Computed values

anatase TiO2 with 4 Zr for Ti in 8 formula units, one quasi-random cell, stress-free, space group P21
functional: HSE06 on r2SCAN+rVV10 geometries
remark: not checked against measurements
calculated bandgap: 3.90 eV

α-PbO2-type TiO2 with 1 N for O and 1 F for O in 16 formula units, lowest arrangement found, stress-free, space group P1
functional: HSE06 on r2SCAN+rVV10 geometries
remark: not checked against measurements; the α-PbO2-type cell's phonons weren't tested
calculated bandgap: 3.69 eV